Calculated properties

r²SCAN predicts that an O atom (bonded to 1 In, 1 Ga and 2 Zn; 2.91 Å from the defect) at an O vacancy (charge 0; the missing O was bonded to 1 In, 1 Ga and 2 Zn; nearest metals Ga at 1.5 Å, Zn at 1.8 Å, In at 2.3 Å, Zn at 2.6 Å and Ga at 3.4 Å) in non-crystalline InGaZnO4 formed by cooling at 270 kelvin per picosecond (remark: such values missed their lab check; a learned potential made the glass; the structure isn't a minimum in HSE06; includes a lasting rearrangement of the glass; the sign means little, as η is near 1) has a ¹⁷O QCC (C_Q) of 2.34 MHz and an electric field gradient asymmetry parameter of 0.94.